DFT results

AsCa2ClO4 [Pbcm, No. 57], at T = 600 K by r²SCAN => frequency at which the normalised accumulated lattice thermal conductivity for 100 nm crystallites reaches 50% 78 1/cm, frequency at which the normalised accumulated lattice thermal conductivity for 100 nm crystallites reaches 90% 299 1/cm